DFT results

Ru₂PtGa₃ (1 0 1) surface (space group P4/mmm, #123), 8.6 Å thick
functional: r²SCAN+rVV10+SOC
surface energy: 2.4 J/m2

copper(II) metasilicate (space group Pmma, #51), Li_Cu center, 1 out of 8
functional: rVV10
remark: not the ground state
M_tot per cell: 6 μB
maximum site-projected spin moment: 0.623 μB

CeScSb (space group I4/mmm), (001) surface, 8.1 Å film
functional: MACE-MPA-0 (machine-learned potential)
surface energy: 0.6 J/m2

Y₃PSb₂ (space group Fmmm, #69)
functional: DFT-r2SCAN
volume: 28 Å³ per atom

Y6In2CO (space group Fm-3m), N substituting for O, 1 in 4
functional: DFT-HSE06
near-Fermi-level density of states (DOS, window half-width ≈ 0.4 eV): 0.341 states/eV per atom

TaSn₃S₆Se₂, Va_Sn× center (next to 6 S) in a sheet, supercell of 36 atoms
functional: DFT-r2SCAN
near-Fermi-level density of states (DOS, window half-width ≈ 0.4 eV): 0.248 states/eV per atom

Zr2ZnAl (space group I4/mmm)
functional: TM
near-Fermi-level density of states (DOS, window half-width ≈ 0.4 eV): 0.741 states/eV per atom

CdSnS₂ (space group P4/mmm, #123), Cdᵢ× center, 32-atom supercell, elemental reference states
functional: PET-OMat-S (machine-learned potential)
remark: doubtful: it includes the strain energy of another functional's geometry
E_form: 2.6 eV

Pd₂S₃ (space group Pmmn, #59)
functional: HISS
calculated smallest direct gap: 1.655 eV

Be₂Zn₃SSe₄ (space group I-4m2, #119)
functional: HISS
calculated smallest direct gap: 3.452 eV
directional harmonic mean hole mass ⟨1/mh*⟩⁻¹: 0.389 m_e

Ba₂Pd₄ZnAs₃ (space group P-4m2, #115), As_Pd× center (site 1 of 3), 30-atom supercell, elemental reference states
functional: DFT-HSE06
remark: doubtful: it includes the strain energy of another functional's geometry
E_form: 1.4 eV

Hf2Zr7 (space group P-62m), Nb substituting for Hf, 1 in 6
functional: DFT-PBEsol
substitution energy: 0.4 eV